rutile TiO2, iridium atom occupying a titanium lattice site (Ir_Ti), N↑ − N↓ equivalent to 2 μB at q = +1 and 1 μB at q = 0 by r2SCAN + one-dimensional multiphonon theory with HSE06 coupling (remark: depends on the cell's size; other routes probably dominate; depends on where the coupling is taken; such values missed their lab check badly, and real capture can be far faster) → electron-capture cross section of the +1 charge state at 300 K, direct multiphonon process 6.7e-19 cm²
reaction AlH(CH3)2* → AlH(CH3)* + CH3* on Al-terminated RuAl(100) precovered with 1.9 tmm per nm², 1.07 nm² cell, tmm: trimethylenemethane by harmonic transition-state theory on RPBE//rev-vdW-DF2 → log10 k_fwd (s⁻¹) at 200 °C 1.4, log10 k_fwd (s⁻¹) at 300 °C 3.4, log10 k_fwd (s⁻¹) at 400 °C 4.9, log10 of the backward rate constant in site⁻¹ s⁻¹ at 300 °C and unit coverages 6.1, log10 of the reactive sticking probability at 300 °C, assuming no blocking by the layer -7.1
Ge-I, arsenic-tin pair (As_Ge–Sn_Ge), at the measured lattice, charge +1, atom: As with 3 Ge at 2.48 Å and 1 Sn at 2.63 Å, part of the defect by r2SCAN → ground-state partial charge on arsenic from Bader analysis -0.49 e
an adlayer of SiF on Rh(100), 1.16 nm² cell by RPBE//rev-vdW-DF2 → mean energy of formation per adspecies at a surface density of 13.8 nm⁻², relative to HF(g), SiH4(g) and H2(g) -2.34 eV